DFT results

According to MS-B86bl, monoclinic As1 P1 Se1 Te1 Zr2 (space group Cm, No. 8) has a ΔH_mix relative to Zr2As2TeSe (Imm2) and Zr2P2TeSe (Imm2) of 1.157 meV atom⁻¹.